Computed values

Formula & Case & Functional & Remark & Result \\
\hline
interstitial In near the a-Al$_2$O$_3$/a-InGa$_3$Zn$_2$O$_8$ interface & 1.7 Å into the amorphous InGa3Zn2O8 from interface 1, bonded to 5 O at charge +3, bonded to 3 O + 1 Zn at charge +1 & HISS & one site in one model; includes a wider rearrangement of the stack; not converged with the cell's size; the same calculation in HSE06 missed its lab check & disproportionation energy U_eff for 2 D^q → D^(q+1) + D^(q−1), q = +2 -0.91 eV \\
bare Ni(111) & ordered monolayer of the carboxylic acid C7HF5O2 (R-COOH → RCOO* + ½ H2, R = pentafluorophenyl), 3.21 molecules per nm², 2 per cell & r2SCAN+rVV10 on rev-vdW-DF2 geometries & this kind of calculation missed its lab check; such changes were mostly too negative & work function shift relative to the uncoated surface 0.13 eV \\
baddeleyite-type hafnium oxide & (Ti$_{\mathrm{Hf}}$–Li$_{\mathrm{i}}$) defect complex, charge 0, spin 1/2, about C1 symmetry, nucleus: O with 1 Li at 2.07 Å, 3 Hf at 2.17 to 2.25 Å and 1 Ti at 2.24 Å, 2.24 Å from the atom with the most spin & r2SCAN on HSE06 geometries & in a test radical the isotropic part was over 25% off the all-electron value & isotropic hyperfine parameter a for ¹⁷O -0.42 MHz; A$_{dip}$(¹⁷O) (A∥ = A$_{iso}$ + 2A_dip) -1.99 MHz \\
molybdenum-doped rutile GeO$_2$ (P42/mnm), 6.25% Ge-site substitution, 2.2×10²¹ cm⁻³ & periodic array of neutral dopants, at the undoped r2SCAN lattice, no spin-orbit coupling & HSE06 on r2SCAN geometries & not checked against measurements; one dopant per cell can't show mixed charge states & host-band free-carrier count per dopant 0.00 \\
amorphous indium gallium zinc oxide with an atomic ratio of In:Ga:Zn = 1:2:1 & O atom (bonded to 1 Ga and 3 Zn at 1.85 to 2.21 Å), defect-free, quenched sample 8 & r2SCAN with semicore states & such values missed their lab check; a learned potential made the glass & ¹⁷O quadrupole coupling C_Q (eQV_zz/h) -2.90 MHz \\
a single Al adatom at a B step (with a triangular microfacet), with Co in every second site of its edge, of Al(111) & - & transition-state theory on r2SCAN+rVV10 with PBEsol's prefactor & this method missed its lab check on barriers; the adatom is metastable, as it's lower once it enters or rearranges the surface; the slab's magnetism may be an artefact; the clean slab's structure differs between functionals; the added element's arrangement is assumed; the prefactor is assumed, and may be tenfold off; only a scale, as the barrier is under 3 kT & Γ$_{ex}$ per path for step descent at 250 °C 3.1e+11 s⁻¹; Γ$_{ex}$ per path for step descent at 400 °C 5.8e+11 s⁻¹ \\
AlH(CH$_3$)$_2$ adsorbed on an aluminum-terminated Al$_3$Ti(110) slab precovered with 6.4 iodine atoms per nm² & 1.4 nm² cell & rev-vdW-DF2 & this method missed its lab check on clean surfaces; the surface itself rearranges; the layer rearranges into a lower form than its reference; an adsorbed state may be short-lived; the layer has a lower arrangement that the search missed & surface binding energy of the adsorbate, E$_b$ (negative if bound) -0.97 eV \\
amorphous La2O3 & reaction La-O + HBr → La-Br + H-O of one molecule with one La-O bond, at one 2.53 Å bond picked for a low transition state, with the attacked La bonded to 6 O, and the leaving O to 4 La at angles of 98°, 106° and 139° to the bond & r2SCAN on r2SCAN+rVV10 geometries & the same calculation in r2SCAN+rVV10 missed its lab check on reaction energies; a learned potential made the glass; other bonds change too; the search is unsure in glasses with a metal; the molecule falls apart with no barrier; the attacked bond doesn't fully break; includes a lasting rearrangement of the glass & reaction energy relative to the gas-phase molecule and the pristine glass (negative = exothermic) -2.25 eV \\
amorphous In-Ga-Zn oxide (In:Ga:Zn = 1:3:2) & In atom (bonded to 5 O at 2.05 to 2.15 Å), defect-free, quenched sample 8 & r2SCAN with semicore states & such values missed their lab check, which had only other elements; a learned potential made the glass & ¹¹⁵In nuclear quadrupole coupling constant (C_Q) 318 MHz \\
an O vacancy near the interface of HfO2/SiO2 on Si(001) & 3.6 Å into the amorphous HfO2 from interface 3, the second interface of SiO2 with HfO2, at a site bonded to 3 Hf & HSE06 & one site in one model; a metastable level; not converged with the cell's size; a lower structure may be missing; this method missed its lab check & E$_t$ − E$_v$ (+2/+1), Si 0.61 eV; separation of the Si conduction-band bottom from the +2/+1 charge-state transition level, E$_{CBM}$ − ε 0.51 eV; (+2/+1) charge transition level above the a-HfO$_2$ VBM 3.84 eV; thermodynamic transition level (+2/+1), energy below the conduction band minimum of amorphous HfO$_2$ 1.72 eV; (+2/+1) charge transition level above the a-SiO$_2$ VBM 4.47 eV; thermodynamic transition level (+2/+1), energy below the conduction band minimum of amorphous SiO$_2$ 3.00 eV \\
SiHCl(CH$_3$)$_2$ + Al(CH$_3$)$_3$ → SiH(CH$_3$)$_3$ + Al(CH$_3$)$_2$Cl ligand-exchange transition state in the gas phase & singlet path & ωB97X-D3(BJ) & - & r(Si–Cl) for the bond being broken 2.38 Å; Mayer bond order of the breaking Si–Cl bond 0.58; r(Al–C) for the bond being broken 2.05 Å; Mayer bond order of the breaking Al–C bond 0.69; r_Si–C (forming bond) 2.44 Å; BO_Mayer(Si–C) of the forming bond 0.43 \\
aluminum nitride & (Ge$_{\mathrm{Al}}$–S$_{\mathrm{N}}$) defect complex, charge +1, spin 1/2, about Cs symmetry, nucleus: Al with 4 N at 1.88 to 1.90 Å, 4.92 Å from the atom with the most spin, mean of 2 alike & r2SCAN on HSE06 geometries & this charge is never the stable one & ²⁷Al quadrupolar coupling constant 1.73 MHz; N↑ − N↓ in the atom's Voronoi cell 0.005 electrons \\